First-principles data

Task: estimate the PBEsol result for Ru2P in Pnma.
Answer: density of electronic states g(E) within roughly 0.4 eV on either side of the Fermi level 0.899 states/eV per atom

Q: What does LDA give for AlB5P6 in Amm2?
A: The density of electronic states g(E) within roughly 0.4 eV on either side of the Fermi level is 0.068 states/eV per atom.

Q: What does PBE+D3(BJ) give for WMoS2Te2 in Pm (+1.6% [010] uniaxial strain)?
A: The density of electronic states g(E) within roughly 0.4 eV on either side of the Fermi level is 0.319 states/eV per atom, the E(ε) − E(0) is 2.063 meV/atom and the stress along the uniaxial loading direction (positive for tension) is 1.840 GPa.

Task: estimate the r2SCAN result for WAl5 in P6322.
Answer: density of electronic states g(E) within roughly 0.4 eV on either side of the Fermi level 0.169 states/eV per atom

Q: What does optB88-vdW give for Ta2Mo2SeTe7 in Pm (+0.75% isotropic strain within the (001) plane)?
A: The density of electronic states g(E) within roughly 0.4 eV on either side of the Fermi level is 0.467 states/eV per atom.

Task: estimate the PBEsol result for Ti4Co7Ge6 in Im-3m ([110], [001] shear strain component = +4.5%).
Answer: density of electronic states g(E) within roughly 0.4 eV on either side of the Fermi level 0.635 states/eV per atom, E(ε) − E(0) 9.719 meV/atom and shearing stress 5.420 GPa

Q: What does PBE give for TaNbW2Se8 in P-6m2 (-1% uniaxial strain along [11-20])?
A: The density of electronic states g(E) within roughly 0.4 eV on either side of the Fermi level is 0.367 states/eV per atom.

Q: What does LDA give for TaW3S8 in Pmm2 (-2% isotropic strain within the (010) plane)?
A: The density of electronic states g(E) within roughly 0.4 eV on either side of the Fermi level is 0.263 states/eV per atom.

Task: estimate the PBE result for TaReS2Te2 in Imm2 (+1.5% isotropic strain within the (010) plane).
Answer: density of electronic states g(E) within roughly 0.4 eV on either side of the Fermi level 0.495 states/eV per atom

Q: What does r2SCAN+rVV10 give for AsAl3B2N6 in P3m1 (P = 3 GPa) (remark: doubtful)?
A: The density of electronic states g(E) within roughly 0.4 eV on either side of the Fermi level is 0.206 states/eV per atom.

Q: What does SCAN give for IrMn in P4/mmm (+2.4% biaxial strain in the (001) plane, other dimensions held)?
A: The density of electronic states g(E) within roughly 0.4 eV on either side of the Fermi level is 1.067 states/eV per atom, the largest atomic spin magnetic moment is 3.225 μ_B, the E(ε) − E(0) is 21.04 meV/atom and the average of the two in-plane principal stresses (tension taken as positive) is 10.53 GPa.

Q: What does PBE give for Pt3Bi2Se2 in I213 (ε = +2% along [110], all other strain components zero)?
A: The density of electronic states g(E) within roughly 0.4 eV on either side of the Fermi level is 0.284 states/eV per atom, the E(ε) − E(0) is 2.316 meV/atom and the stress along the uniaxial loading direction (positive for tension) is 1.575 GPa.

Q: What does RPBE give for Zn7MnAs4 in P-42m (P = 1 GPa)?
A: The density of electronic states g(E) within roughly 0.4 eV on either side of the Fermi level is 0.371 states/eV per atom, the spin polarization near the Fermi level is 3.32 % and the largest atomic spin magnetic moment is 2.829 μ_B.

Task: estimate the PBE result for NbSn2 in Fddd.
Answer: density of electronic states g(E) within roughly 0.4 eV on either side of the Fermi level 0.547 states/eV per atom

Q: What does r2SCAN give for TaSiCSn in P3m1?
A: The density of electronic states g(E) within roughly 0.4 eV on either side of the Fermi level is 0.616 states/eV per atom.

Q: What does BLYP give for Sn7Si5 in P3m1 (+1.2% [11-20] uniaxial strain) (remark: doubtful: the k-mesh, or the interpolation on it, may be too coarse)?
A: The density of electronic states g(E) within roughly 0.4 eV on either side of the Fermi level is 0.173 states/eV per atom.

Q: What does LDA (VWN) give for fcc Pd (remark: doubtful: the average over energy may be far from the value at the Fermi level itself, and can even change the other way)?
A: The density of electronic states g(E) within roughly 0.4 eV on either side of the Fermi level is 1.685 states/eV per atom.

Task: estimate the PBE result for Hf5Ge3 in P63/mcm (-1.5% isotropic strain within the (10-10) plane).
Answer: density of electronic states g(E) within roughly 0.4 eV on either side of the Fermi level 0.498 states/eV per atom, E(ε) − E(0) 7.527 meV/atom and average of the two in-plane principal stresses (tension taken as positive) -4.133 GPa

Q: What does LDA give for NbW2MoS8 in Pmm2 (+1% isotropic strain within the (010) plane)?
A: The density of electronic states g(E) within roughly 0.4 eV on either side of the Fermi level is 0.234 states/eV per atom, the E(ε) − E(0) is 3.129 meV/atom and the average of the two in-plane principal stresses (tension taken as positive) is 2.857 GPa.

Q: What does PBE give for Ag in Fm-3m?
A: The density of electronic states g(E) within roughly 0.4 eV on either side of the Fermi level is 0.270 states/eV per atom.

Q: What does LDA give for PbMnCl6 in Pmma (fixed PbTiCl6 cell) (remark: doubtful)?
A: The density of electronic states g(E) within roughly 0.4 eV on either side of the Fermi level is 0.604 states/eV per atom and the spin polarization near the Fermi level is 46.86 %.

Q: What does PBE give for Ag12Sn3Sb in Pmm2?
A: The density of electronic states g(E) within roughly 0.4 eV on either side of the Fermi level is 0.264 states/eV per atom.

Q: What does LDA give for orthorhombic IrSi?
A: The density of electronic states g(E) within roughly 0.4 eV on either side of the Fermi level is 0.366 states/eV per atom.

In experiments on unstrained Fe5Si3 (D8_8 (Mn5Si3 type), P63/mcm), the ordered moment is 1.55 μB (for Fe, 0 K, 6g site).
Task: estimate the r2SCAN result for Fe5Si3 in P63/mcm (-3.6% biaxial strain in the (0001) plane).
Answer: density of electronic states g(E) within roughly 0.4 eV on either side of the Fermi level 0.648 states/eV per atom, spin polarization near the Fermi level -48.79 % and largest atomic spin magnetic moment 2.058 μ_B